First-principles data

With TASK, we obtain for TaWSe2Te2 (space group #187) a density of states within about 0.2 eV of the Fermi energy of 0.537 states/eV per atom.

Calculations on Ta2CN (space group #156) (-2% isotropic strain within the (0001) plane) with DFT (PBEsol) yield a density of states within about 0.2 eV of the Fermi energy of 0.565 states/eV per atom, a mean Fermi velocity ⟨v_F⟩ of 3.712 10⁵ m/s, a strain-induced change in total energy of 8.923 meV per atom and a mean in-plane normal stress in the tension-positive convention of -5.777 GPa.

Calculations on V3Ir5 (space group Amm2) with MS-B86bl yield a density of states within about 0.2 eV of the Fermi energy of 0.744 states/eV per atom.

With DFT-LDA, we obtain for BaAuP (space group #194) a density of states within about 0.2 eV of the Fermi energy of 0.172 states/eV per atom.

With r2SCAN meta-GGA, we obtain for V3Zn (space group #223) a density of states within about 0.2 eV of the Fermi energy of 1.757 states/eV per atom, an isotropic shear modulus μ (Hill approximation) of 35.90 GPa, a modulus of elasticity (Hill average) of 100.9 GPa, a stiffness matrix element C11 of 265.2 GPa, a stiffness matrix element C12 of 134.0 GPa and a stiffness matrix element C44 of 23.41 GPa.

With HSE06 hybrid DFT, we obtain for LaMg6In2 (space group #123) (in the SrMg6In2 lattice) a density of states within about 0.2 eV of the Fermi energy of 0.346 states/eV per atom.

Calculations on LaRuC2 (space group #38) with HSE06 hybrid DFT yield a density of states within about 0.2 eV of the Fermi energy of 0.292 states/eV per atom and a mean Fermi velocity ⟨v_F⟩ of 4.816 10⁵ m/s.

Calculations on PtAl7 (space group #2) with TM yield a density of states within about 0.2 eV of the Fermi energy of 0.330 states/eV per atom.

Calculations on Pt2CuB (space group #164) with vdW-DF-cx yield a density of states within about 0.2 eV of the Fermi energy of 0.210 states/eV per atom and a mean Fermi velocity ⟨v_F⟩ of 7.225 10⁵ m/s.

With DFT-LDA, we obtain for LaY2In (space group #123) a density of states within about 0.2 eV of the Fermi energy of 0.941 states/eV per atom and a mean Fermi velocity ⟨v_F⟩ of 2.901 10⁵ m/s.

Calculations on Mg2ScAg (space group #99) (in the Mg2ScCu lattice) with DFT-LDA yield a density of states within about 0.2 eV of the Fermi energy of 0.640 states/eV per atom and a mean Fermi velocity ⟨v_F⟩ of 5.032 10⁵ m/s.

With WC, we obtain for Ag3Ga2 (space group #164) a density of states within about 0.2 eV of the Fermi energy of 0.256 states/eV per atom.

Calculations on Zr4CN (space group #65) (+2% biaxial (010) strain at constant perpendicular cell length) with TM yield a density of states within about 0.2 eV of the Fermi energy of 0.593 states/eV per atom and a mean in-plane normal stress in the tension-positive convention of 7.802 GPa.

Calculations on Pt2Pb3Se2Te3 (space group #160) with DFT-LDA yield a density of states within about 0.2 eV of the Fermi energy of 0.417 states/eV per atom.

Calculations on BaZn2AgGe (space group I4mm) with vdW-DF-C09 yield a density of states within about 0.2 eV of the Fermi energy of 0.386 states/eV per atom.

Calculations on PdNiGe (space group P4/nmm) (+1.5% biaxial strain in the (110) plane, other dimensions held) with rev-vdW-DF2 yield a density of states within about 0.2 eV of the Fermi energy of 0.186 states/eV per atom.